HSE06 run on Y2NiRhO6 (P21/c) finished: max abs(m) in Ni atomic spheres = 1.66 Bohr magnetons, max abs(m) in Rh atomic spheres = 0.52 Bohr magnetons
HSE06 run on monoclinic MnFeCl4 (C2/m) finished: max abs(m) in Mn atomic spheres = 4.49 Bohr magnetons, max abs(m) in Fe atomic spheres = 3.63 Bohr magnetons
HSE06 run on BaCuFeF7 (C2) finished: max abs(m) in Fe atomic spheres = 4.07 Bohr magnetons, max abs(m) in Cu atomic spheres = 0.81 Bohr magnetons, max abs(m) in F atomic spheres = 0.12 Bohr magnetons
HSE06 run on triclinic KLaVS4 (P-1) finished: max abs(m) in V atomic spheres = 0.88 Bohr magnetons